DFT results

compound	symmetry	functional	G-modulus [GPa]	Young modulus [GPa]
GaN3TiZn	Cc	r²SCAN	73	194
YHSe	P63/mmc	r²SCAN	67	160
CaN3Ta4	R-3m	r²SCAN	140	354
CoReV2	Fm-3m	r²SCAN	118	305
B2FeMn	I41md	r²SCAN	184	441
CSiTa2	P63/mmc	r²SCAN	121	310
AlCu2GaO4	P2/m	r²SCAN	77	201
B6CuV5	Amm2	r²SCAN	207	493
GeMoO4	C2/m	PBEsol	123	317
Na5Mg6Zn4Al5S20	Cm	r²SCAN	28	71
Ga4O9Tl2	P63/mcm	r2SCAN+rVV10	74	197
Al26O43Ti6	R-3	r²SCAN	146	365